With r²SCAN, we obtain for La₂Pd₄As₃P [No. 115] a real part ε1 of the complex permittivity for 633 nm light of 3.4 and an imaginary part of the relative permittivity at 633 nm of 12.